DFT results

Formula & Symmetry & Functional & Result \\
\hline
tetragonal Y$_5$CuGa$_4$ & P4/mmm & r²SCAN & plasma frequency 3.17 eV; rms Fermi velocity 3.72 ×10⁵ m/s; resistivity times mean free path 22.7 ×10⁻¹⁶ Ω m²; lowest plasma frequency 2.42 eV; highest plasma frequency 3.48 eV; resistivity times mean free path along best axis 18.6 ×10⁻¹⁶ Ω m² \\
hexagonal Ca$_6$AuSb$_2$ & P-62m & r2SCAN+rVV10 & plasma frequency 1.65 eV; rms Fermi velocity 5.00 ×10⁵ m/s; resistivity times mean free path 100 ×10⁻¹⁶ Ω m²; lowest plasma frequency 0.45 eV; highest plasma frequency 2.78 eV; resistivity times mean free path along best axis 37.4 ×10⁻¹⁶ Ω m² \\
tetragonal YAgAl$_3$ & I-4m2 & r²SCAN & plasma frequency 4.09 eV; rms Fermi velocity 7.78 ×10⁵ m/s; resistivity times mean free path 24.3 ×10⁻¹⁶ Ω m²; lowest plasma frequency 3.13 eV; highest plasma frequency 4.49 eV; resistivity times mean free path along best axis 21.5 ×10⁻¹⁶ Ω m² \\
tetragonal SrPa$_4$O$_{10}$ & I4/mmm & r²SCAN & plasma frequency 1.08 eV; rms Fermi velocity 1.40 ×10⁵ m/s; resistivity times mean free path 63.8 ×10⁻¹⁶ Ω m²; lowest plasma frequency 0.49 eV; highest plasma frequency 1.28 eV; resistivity times mean free path along best axis 46.0 ×10⁻¹⁶ Ω m² \\
cubic TaFe$_4$Ir & F-43m & r²SCAN & plasma frequency 2.94 eV; rms Fermi velocity 1.99 ×10⁵ m/s; resistivity times mean free path 15.2 ×10⁻¹⁶ Ω m²; spin polarisation of current 58 % \\
tetragonal ordered Cu$_3$Ge$_{0.5}$Si$_{0.5}$ & P4/mmm & r²SCAN & plasma frequency 7.83 eV; rms Fermi velocity 9.65 ×10⁵ m/s; resistivity times mean free path 8.07 ×10⁻¹⁶ Ω m²; lowest plasma frequency 7.65 eV; highest plasma frequency 7.92 eV; resistivity times mean free path along best axis 7.89 ×10⁻¹⁶ Ω m² \\
hexagonal Y$_2$Ni$_{12}$Si$_7$ & P-6 & r²SCAN & plasma frequency 2.24 eV; rms Fermi velocity 2.48 ×10⁵ m/s; resistivity times mean free path 25.8 ×10⁻¹⁶ Ω m²; lowest plasma frequency 1.66 eV; highest plasma frequency 3.09 eV; resistivity times mean free path along best axis 15.0 ×10⁻¹⁶ Ω m² \\
orthorhombic PdIrVS$_4$ & Imma & r²SCAN & plasma frequency 2.03 eV; rms Fermi velocity 2.26 ×10⁵ m/s; resistivity times mean free path 29.2 ×10⁻¹⁶ Ω m²; lowest plasma frequency 1.54 eV; highest plasma frequency 2.28 eV; resistivity times mean free path along best axis 23.5 ×10⁻¹⁶ Ω m² \\
tetragonal V$_4$Mo$_3$Ru & P4/mmm & r²SCAN & plasma frequency 5.85 eV; rms Fermi velocity 6.15 ×10⁵ m/s; resistivity times mean free path 9.82 ×10⁻¹⁶ Ω m²; lowest plasma frequency 5.69 eV; highest plasma frequency 6.16 eV; resistivity times mean free path along best axis 9.19 ×10⁻¹⁶ Ω m² \\
tetragonal Ca$_2$Zn$_3$AlGe$_4$ & P-4m2 & r²SCAN & plasma frequency 4.97 eV; rms Fermi velocity 10.6 ×10⁵ m/s; resistivity times mean free path 24.3 ×10⁻¹⁶ Ω m²; lowest plasma frequency 0.94 eV; highest plasma frequency 6.05 eV; resistivity times mean free path along best axis 16.7 ×10⁻¹⁶ Ω m² \\
orthorhombic Y$_4$IrPd$_3$ & Pmm2 & r²SCAN & plasma frequency 4.13 eV; rms Fermi velocity 4.56 ×10⁵ m/s; resistivity times mean free path 14.0 ×10⁻¹⁶ Ω m²; lowest plasma frequency 2.93 eV; highest plasma frequency 5.01 eV; resistivity times mean free path along best axis 10.0 ×10⁻¹⁶ Ω m² \\
monoclinic Ca$_8$PdAu$_2$ & Cm & r²SCAN & plasma frequency 2.54 eV; rms Fermi velocity 3.39 ×10⁵ m/s; resistivity times mean free path 27.5 ×10⁻¹⁶ Ω m²; lowest plasma frequency 2.24 eV; highest plasma frequency 2.73 eV; resistivity times mean free path along best axis 24.2 ×10⁻¹⁶ Ω m² \\
tetragonal Ni$_5$SnB & P4/mmm & r²SCAN & plasma frequency 3.61 eV; rms Fermi velocity 2.88 ×10⁵ m/s; resistivity times mean free path 12.3 ×10⁻¹⁶ Ω m²; spin polarisation of current -5 % \\
cubic Sc$_6$Mg$_2$ON & Fm-3m & r²SCAN & plasma frequency 2.16 eV; rms Fermi velocity 2.90 ×10⁵ m/s; resistivity times mean free path 31.1 ×10⁻¹⁶ Ω m² \\
tetragonal Y$_2$AuO$_2$ & I4/mmm & r²SCAN & plasma frequency 4.19 eV; rms Fermi velocity 8.30 ×10⁵ m/s; resistivity times mean free path 23.4 ×10⁻¹⁶ Ω m²; lowest plasma frequency 0.48 eV; highest plasma frequency 5.12 eV; resistivity times mean free path along best axis 15.6 ×10⁻¹⁶ Ω m² \\
ScCrRu2C & P4/mmm & r²SCAN & plasma frequency 2.30 eV; rms Fermi velocity 3.89 ×10⁵ m/s; resistivity times mean free path 38.7 ×10⁻¹⁶ Ω m²; lowest plasma frequency 2.22 eV; highest plasma frequency 2.44 eV; resistivity times mean free path along best axis 34.9 ×10⁻¹⁶ Ω m² \\
orthorhombic SrCa$_2$Zn$_2$ & Cmmm & r²SCAN & plasma frequency 4.25 eV; rms Fermi velocity 5.27 ×10⁵ m/s; resistivity times mean free path 15.5 ×10⁻¹⁶ Ω m²; lowest plasma frequency 2.88 eV; highest plasma frequency 5.23 eV; resistivity times mean free path along best axis 10.7 ×10⁻¹⁶ Ω m² \\
monoclinic La$_8$Co$_3$Rh & Cm & r²SCAN & plasma frequency 2.14 eV; rms Fermi velocity 2.84 ×10⁵ m/s; resistivity times mean free path 32.9 ×10⁻¹⁶ Ω m²; lowest plasma frequency 1.71 eV; highest plasma frequency 2.44 eV; resistivity times mean free path along best axis 25.9 ×10⁻¹⁶ Ω m² \\
tetragonal AgZn & I4$_1$/amd & r²SCAN & plasma frequency 8.30 eV; rms Fermi velocity 14.1 ×10⁵ m/s; resistivity times mean free path 10.6 ×10⁻¹⁶ Ω m²; lowest plasma frequency 6.06 eV; highest plasma frequency 9.21 eV; resistivity times mean free path along best axis 8.97 ×10⁻¹⁶ Ω m² \\
cubic YMgNiZn & F-43m & r²SCAN & plasma frequency 3.50 eV; rms Fermi velocity 4.07 ×10⁵ m/s; resistivity times mean free path 17.5 ×10⁻¹⁶ Ω m² \\
BaSr2CaCu & P4/mmm & r²SCAN & plasma frequency 2.60 eV; rms Fermi velocity 3.61 ×10⁵ m/s; resistivity times mean free path 29.8 ×10⁻¹⁶ Ω m²; lowest plasma frequency 2.49 eV; highest plasma frequency 2.81 eV; resistivity times mean free path along best axis 27.1 ×10⁻¹⁶ Ω m² \\
orthorhombic LaCoZn$_2$ & Cmcm & r²SCAN & plasma frequency 2.97 eV; rms Fermi velocity 3.71 ×10⁵ m/s; resistivity times mean free path 22.3 ×10⁻¹⁶ Ω m²; lowest plasma frequency 2.36 eV; highest plasma frequency 3.69 eV; resistivity times mean free path along best axis 14.5 ×10⁻¹⁶ Ω m² \\
orthorhombic CaCo$_6$Ge$_6$ & Immm & r²SCAN & plasma frequency 2.32 eV; rms Fermi velocity 2.59 ×10⁵ m/s; resistivity times mean free path 26.5 ×10⁻¹⁶ Ω m²; lowest plasma frequency 2.06 eV; highest plasma frequency 2.74 eV; resistivity times mean free path along best axis 22.1 ×10⁻¹⁶ Ω m² \\
hexagonal Ir2ZnB & P6_3/mmc & r²SCAN & plasma frequency 7.43 eV; rms Fermi velocity 8.72 ×10⁵ m/s; resistivity times mean free path 7.88 ×10⁻¹⁶ Ω m²; lowest plasma frequency 7.12 eV; highest plasma frequency 8.01 eV; resistivity times mean free path along best axis 7.15 ×10⁻¹⁶ Ω m² \\
cubic AgZn$_7$ & Fm-3m & r²SCAN & plasma frequency 9.20 eV; rms Fermi velocity 13.0 ×10⁵ m/s; resistivity times mean free path 8.01 ×10⁻¹⁶ Ω m² \\
orthorhombic Ti$_4$AsN$_2$ & Cmcm & r²SCAN & plasma frequency 2.91 eV; rms Fermi velocity 2.97 ×10⁵ m/s; resistivity times mean free path 19.2 ×10⁻¹⁶ Ω m²; lowest plasma frequency 1.91 eV; highest plasma frequency 3.51 eV; resistivity times mean free path along best axis 13.0 ×10⁻¹⁶ Ω m² \\
tetragonal ZrTi$_2$SnC & P4/mmm & r²SCAN & plasma frequency 1.86 eV; rms Fermi velocity 2.58 ×10⁵ m/s; resistivity times mean free path 39.1 ×10⁻¹⁶ Ω m²; lowest plasma frequency 1.72 eV; highest plasma frequency 1.93 eV; resistivity times mean free path along best axis 34.9 ×10⁻¹⁶ Ω m² \\
cubic CuCr$_4$SnSe$_8$ & F-43m & r²SCAN & plasma frequency 1.74 eV; rms Fermi velocity 2.88 ×10⁵ m/s; resistivity times mean free path 57.9 ×10⁻¹⁶ Ω m²; spin polarisation of current -39 % \\
orthorhombic LaNi$_5$Ge$_3$ & Cmcm & r²SCAN & plasma frequency 2.60 eV; rms Fermi velocity 2.68 ×10⁵ m/s; resistivity times mean free path 21.7 ×10⁻¹⁶ Ω m²; lowest plasma frequency 2.40 eV; highest plasma frequency 2.92 eV; resistivity times mean free path along best axis 17.5 ×10⁻¹⁶ Ω m² \\
tetragonal U$_2$Pt$_2$Sn & P4$_2$/mnm & r²SCAN & plasma frequency 2.08 eV; rms Fermi velocity 2.27 ×10⁵ m/s; resistivity times mean free path 29.3 ×10⁻¹⁶ Ω m²; lowest plasma frequency 2.05 eV; highest plasma frequency 2.13 eV; resistivity times mean free path along best axis 26.2 ×10⁻¹⁶ Ω m² \\
LaY4Te5 & Immm & r2SCAN+rVV10 & plasma frequency 5.06 eV; rms Fermi velocity 6.99 ×10⁵ m/s; resistivity times mean free path 14.2 ×10⁻¹⁶ Ω m²; lowest plasma frequency 4.59 eV; highest plasma frequency 5.39 eV; resistivity times mean free path along best axis 12.6 ×10⁻¹⁶ Ω m² \\
hexagonal Tm$_3$Ni$_7$B$_2$ & P6$_3$/mmc & r²SCAN & plasma frequency 2.77 eV; rms Fermi velocity 2.78 ×10⁵ m/s; resistivity times mean free path 19.5 ×10⁻¹⁶ Ω m²; lowest plasma frequency 2.36 eV; highest plasma frequency 3.45 eV; resistivity times mean free path along best axis 14.4 ×10⁻¹⁶ Ω m² \\